Simulation summary

r²SCAN+rVV10 run on bare Re(0001) surface, etch step XeF2(g) → F (on 1 Re) + XeF (on 3 Re) (XeF2 breaking its Xe-F bond), surface unit cell of 1.05 nm² (remark: not checked against measurements; no saddle was found) finished: activation barrier (from the start of the path) = 0.00 eV
HSE06-D3(BJ)//r²SCAN+rVV10 with a ωB97M-V cluster correction run on (101)-oriented α-cristobalite SiO₂ with 4.9 single surface silanol groups per square nanometer, etch step (*O)2TiF2 + HF(g) → (*O)TiF3 + *OH (HF breaking the Ti-O back bond; once the site has reacted with 1 HF; Ti in place of the reacting Si atom; the site also has a dative bond to *OH), 1.63 nm² supercell (remark: r2SCAN+rVV10 missed its lab check on barriers) finished: activation barrier (from the adsorbed state) = 0.64 eV, transition-state energy (relative to the separated reactants) = -0.03 eV, reverse barrier (from an intermediate) = 0.42 eV
r²SCAN+rVV10 run on otherwise hydrogen-terminated 4H-SiC(0001̄) surface with steps one bilayer high, reaction N2(g) → N2* (addition to dangling bonds; one N atom bonds to each site) at an atom of a step's edge and a top atom bonded to it (bare Si and bare C), surface cell area 2.62 nm² (remark: this method missed its lab check on barriers) finished: activation barrier (from the adsorbed state) = 1.13 eV, transition-state energy (relative to the separated reactants) = 0.96 eV, reverse barrier = 0.11 eV, overall barrier (largest rise from any state to a later one) = 1.13 eV
rev-vdW-DF2//r²SCAN+rVV10 run on a-Si₃N₄ slab terminated by NH₂ (4.3 nm⁻²) and NH (4.3 nm⁻²), reaction N-H* + HfCp2Cl2 → N-Hf(C5H5)Cl2* + CpH (HfCp2Cl2 = dichlorobis(cyclopentadienyl)hafnium), 1.16 nm² surface unit cell (remark: r2SCAN+rVV10 missed its lab check on barriers; a higher saddle may lie on the way; its edge-sharing tetrahedra may be unusually reactive; one patch of a glass that a learned potential made; the adsorbed and transition states count from slightly different forms of the surface; the slab has a lower form) finished: activation barrier (from the adsorbed state) = 1.70 eV
HSE06-D3(BJ)//r²SCAN+rVV10 run on clean Si(001)-(2×1), reaction Si2H6(g) → Si2H5* + H* (dissociative adsorption; Si2H5 goes to the Ge atom and H to the Si atom) at the two atoms of one dimer (bare Si and bare Ge), surface cell area 2.36 nm² (remark: r2SCAN+rVV10 missed its lab check on barriers) finished: activation barrier (from the adsorbed state) = 0.40 eV, transition-state energy (relative to the separated reactants) = -0.48 eV, reverse barrier = 1.90 eV, overall barrier (largest rise from any state to a later one) = 0.40 eV
rev-vdW-DF2//r²SCAN+rVV10 run on bare W(110) surface, reaction SiMe2(nOct)(NMe2) → SiC11H26N* + CH3* (SiMe2(nOct)(NMe2) = (dimethylamino)dimethyl(octyl)silane), 1.48 nm² surface unit cell (remark: r2SCAN+rVV10 missed its lab check on barriers; crowded by its periodic images) finished: activation barrier (from the adsorbed state) = 0.64 eV, transition-state energy (relative to the separated reactants) = -1.26 eV
rev-vdW-DF2//r²SCAN+rVV10 run on a-TiO₂ slab with 4.1 surface OH per nm², reaction HfCl4 → HfCl3* + Cl*, 1.46 nm² surface unit cell (remark: r2SCAN+rVV10 missed its lab check on barriers; one patch of a glass that a learned potential made) finished: activation barrier (from the adsorbed state) = 0.63 eV, transition-state energy (relative to the separated reactants) = -1.11 eV
HSE06-D3(BJ)//r²SCAN+rVV10 with a CCSD(T) cluster correction run on Si(111), with one H on each top Si atom, etch step (*Si)GeH2F + H2O(g) → *SiH + GeH2F(OH)(g) (H2O breaking the last Ge-Si back bond), 1.15 nm² cell (remark: r2SCAN+rVV10 missed its lab check on barriers) finished: activation barrier (from the adsorbed state) = 1.93 eV, transition-state energy (relative to the separated reactants) = 1.68 eV, reverse barrier (from the adsorbed products) = 1.73 eV
HSE06-D3(BJ)//r²SCAN+rVV10 run on clean GaAs(001)-c(4×4)β surface, reaction Ga(CH3)3(g) → Ga(CH3)2* + CH3* (dissociative adsorption) at the two atoms of one dimer (bare As and bare As), site: central dimer of a block, cell area: 1.28 nm² (remark: r2SCAN+rVV10 missed its lab check on barriers) finished: activation barrier (from the adsorbed state) = 1.36 eV, transition-state energy (relative to the separated reactants) = 0.62 eV, reverse barrier = 2.01 eV, overall barrier (largest rise from any state to a later one) = 1.36 eV
rev-vdW-DF2//r²SCAN+rVV10 run on bare surface of amorphous HfO₂, reaction HfCl4 → HfCl3* + Cl* (dissociative adsorption), 1.19 nm² surface cell (remark: r2SCAN+rVV10 missed its lab check on barriers; a lower path may exist; one patch of a glass that a learned potential made) finished: activation barrier (from the adsorbed state) = 0.48 eV, transition-state energy (relative to the separated reactants) = -1.90 eV, reverse barrier = 0.30 eV
optB88-vdW//r²SCAN+rVV10 run on a-Ta₂O₅ slab with 4.7 surface OH per nm², reaction Si(nPr)(OMe)3 → Si(nPr)(OMe)2* + OMe* (Si(nPr)(OMe)3 = trimethoxy(propyl)silane), 1.27 nm² surface unit cell (remark: r2SCAN+rVV10 missed its lab check on barriers; one patch of a glass that a learned potential made; the slab has a lower form) finished: activation barrier (from the adsorbed state) = 0.83 eV, transition-state energy (relative to the separated reactants) = -0.88 eV
rev-vdW-DF2//r²SCAN+rVV10 run on Ge(111) covered by 1 ML Cl (one per top Ge atom), etch step Cl2(g) → Cl (near the surface, with no covalent bond to it) + Cl (on its neighbour Ge), with the surface's Ge-Ge parted (the first reaction of Cl2 near the Ge-Ge back bond of (*Ge)3GeCl), surface unit cell of 1.25 nm² (remark: r2SCAN+rVV10 missed its lab check on barriers; another bond may react more easily; its electronic state is in doubt) finished: activation barrier (from the adsorbed state) = 1.28 eV, transition-state energy (relative to the separated reactants) = 1.14 eV, reverse barrier = 0.16 eV, overall barrier (largest rise from any state to a later one) = 1.28 eV